Computed values

RbPSSe$_{2}$ (Immm, #71); DFT (PBEsol); lowest zone-centre optic mode frequency (negative when imaginary) 18.09 cm⁻¹
Rb$_{2}$CsIrCl$_{6}$ (rubidium cesium iridium chloride) (I4/m, #87); HSE06 hybrid DFT (remark: doubtful); m$_{e}$* 0.90 m_e
Mg-Mn-Co compound MgMnCo$_{2}$ (P4/mmm, #123), biaxially strained by -2.25% in the (001) plane; r2SCAN meta-GGA; lowest zone-centre optic mode frequency (negative when imaginary) 197.8 cm⁻¹
Cs2TeCl4Br2 (I4/mmm); DFT (PBEsol); second-order elastic constant C$_{33}$ 16.43 GPa; second-order elastic constant C$_{44}$ 7.27 GPa; Poisson's ratio (Voigt–Reuss–Hill average) 0.262; polycrystalline longitudinal sound velocity 2.221 km s⁻¹; polycrystalline transverse sound velocity 1.261 km s⁻¹; Debye temperature Θ$_{D}$ from the average sound velocity 130.0 K
In3Ga2As4Sb (R3m); DFT (PBEsol); mean atomic volume 27.2 Å^3/atom
OsO4 (I-42m), at 2 GPa; HSE06+D3; calculated electronic band gap 4.38 eV
SrCo2P2 (P3221), on the lattice of SrIr2P2; HSE06 hybrid DFT; calculated electronic band gap 0.63 eV
MoCu3 (P63/mmc), on the lattice of MoIr3; HSE06 hybrid DFT; calculated electronic band gap 0.00 eV
Er$_{3}$Sb$_{2}$Te (P$\bar{3}$m1, #164), keeping the Y$_{3}$Sb$_{2}$Te lattice; PET-OMat-S (machine-learned potential); lowest zone-centre optic mode frequency (negative when imaginary) 57.90 cm⁻¹
Sc-Ga-Al compound ScGa$_{3}$Al$_{2}$ (P$\bar{3}$m1, #164), keeping the YGa$_{3}$Al$_{2}$ lattice; WC; calculated electronic band gap 0.00 eV
VO (vanadium oxide) (P4/nmm, #129), [100], [001] shear strain component = +0.75%; r2SCAN-L; DOS near E$_{F}$ (about ±0.2 eV) 0.714 states/eV per atom; mean Fermi velocity ⟨v$_{F}$⟩ 3.552 10⁵ m/s; strain energy -0.065 meV per atom; shearing stress -0.090 GPa
Ca-Ti-Cu compound CaTiCu$_{2}$ (P4/mmm, #123); DFT (PBEsol); formation energy 0.00 eV atom⁻¹
Fr-Rb-Ag-Bi compound FrRb$_{2}$Ag$_{3}$Bi$_{2}$ (R$\bar{3}$m, #166); rVV10; calculated electronic band gap 0.81 eV
Cs$_{2}$Ga$_{2}$As$_{2}$O (C2/m, #12), [100], [010] shear strain component = +4.5%; SevenNet-l3i5 (machine-learned potential) (remark: without LO-TO splitting); highest optical phonon frequency at Γ 441 cm⁻¹
V$_{2}$PdN (vanadium palladium nitride) (P6$_{3}$/mmc, #194); DFT (PBEsol); incompressibility 239 GPa
RbZnP (rubidium zinc phosphide) (P6$_{3}$/mmc, #194); DFT-LDA (remark: without LO-TO splitting); highest optical phonon frequency at Γ 334 cm⁻¹
CaIn2B2O7 (R32), at 2 GPa; DFT-LDA; one-third of the trace of the high-frequency dielectric tensor 2.910; orientationally averaged refractive index in the long-wavelength limit 1.706; birefringence n$_{∥}$ − n$_{⊥}$ relative to the optic axis -0.028
Ca-Mg-Ag compound Ca$_{4}$MgAg (P4/mmm, #123); DFT (PBEsol); incompressibility 25 GPa
Mg$_{3}$BeH$_{4}$F$_{4}$ (C2, #5); PET-MAD-S 1.6 (machine-learned potential) (remark: doubtful: the cell is unstable against strain in DFT); incompressibility 6 GPa
Al$_{2}$S$_{3}$ (aluminum sulfide) (R$\bar{3}$, #148); r2SCAN meta-GGA; density ρ 2.833 g/cm^3; mean nearest-neighbour (NN) spacing 2.380 angstrom; lattice constant a 5.995 angstrom; c-axis length 16.97 angstrom; smallest separation between any aluminum atom and another atom 2.372 angstrom [lab value: Al2S3 (hexagonal, P63mc): density 2.37 g/cm³]
ordered In$_{0.5}$Ga$_{0.5}$Sb (P3m1, #156); AM05; mean atomic volume 31.8 Å^3/atom
In$_{5}$GaSe$_{6}$ (indium gallium selenide) (Cm, #8); r2SCAN+D3(BJ); average distance from Ga to its 4 nearest neighbors 2.519 angstrom; average distance from In to its 4 nearest neighbors 2.674 angstrom
BaBe$_{2}$N$_{2}$ (barium beryllium nitride) (I4/mcm, #140); PET-OMAD-S (machine-learned potential); second-order elastic constant C$_{44}$ 41.03 GPa; Poisson's ratio (Voigt–Reuss–Hill average) 0.235; polycrystalline longitudinal sound velocity 6.341 km s⁻¹; polycrystalline transverse sound velocity 3.730 km s⁻¹; Debye temperature Θ$_{D}$ from the average sound velocity 520.3 K
Sn$_{3}$GeS$_{2}$Se$_{6}$ (P3m1, #156), [1$\bar{1}$00] axis strained uniaxially by -2.4%; r2SCAN+D3(BJ); lowest zone-centre optic mode frequency (negative when imaginary) 15.06 cm⁻¹